crystal, symmetry, case, method, remark, volume per atom [Å³/atom]
Ti10B5CSi4, Pm, -, PBEsol, -, 12.9
Fe2PtAl3, P4/mmm, -, PET-OMat-S (machine-learned potential), -, 12.7
YSc2Al2N5, R3m, -, r2SCAN, -, 10.8
Y2Pd3ZnSi4, P-4m2, -1% biaxial strain in the (001) plane, r2SCAN, -, 17.0
Ca2Ir3As4, P4mm, +1.5% uniaxial strain along [001], TM, -, 18.7
Zr3HfSe2Te6, P2/m, +2.4% biaxial strain in the (010) plane, rev-vdW-DF2, -, 29.9
V2GaS4, I41/amd, -2% uniaxial strain along [110], PET-OMat-S (machine-learned potential), -, 18.4
ScPt6Ag, P4/mmm, +1.6% biaxial strain in the (001) plane, MACE-MPA-0 (machine-learned potential), -, 16.3
InGa5P2As4, Pm, -1.2% biaxial strain in the (001) plane, r2SCAN, -, 22.4
RaIrPdSe6, P-6m2, -, r2SCAN, doubtful: the cell's symmetry or starting geometry may have kept it from a lower structure, 27.9
RuB, P-6m2, at 6 GPa, rSCAN, -, 9.9
In9SnBi2, P4/mmm, -0.5% biaxial strain in the (001) plane, PBEsol, -, 26.7